Simulation summary

Formula	Space group	Case	Method	Remark	Result
BaY4Ca	P4/mmm	-	WC	-	near-Fermi-level density of states (DOS, window half-width ≈ 0.2 eV) 1.681 states/eV per atom
Pb₃SnTe₄	C2/m, monoclinic	-	HISS	-	calculated energy band gap 1.0 eV
Ir₂NbRu₄Ta	I4/mmm, tetragonal	-	r2SCAN	-	lowest zone-center optical phonon frequency (negative if imaginary) 91.36 cm-1
ZnVAlO4	Imma	-	HSE06	-	total magnetic moment per atom 0.3 μ_B/atom
Cl₅Fr₂OW	I4mm, tetragonal	-	r2SCAN	without LO-TO splitting	highest Γ-point phonon frequency 971 cm-1
SSi	Cmc2₁, orthorhombic	-	LDA	doubtful: the result may owe much to the strain of another method's geometry	near-Fermi-level density of states (DOS, window half-width ≈ 0.2 eV) 0.032 states/eV per atom
Mg₂O₃Zn	I4/mmm, tetragonal	-0.8% uniaxial strain along [001]	rigid-ion Morse (force field)	-	mean atomic volume 9 Å³/atom
Ru2AlCu	R-3m	on the lattice of Ru2NiCu	r2SCAN	-	average Fermi velocity 3.139 10⁵ m/s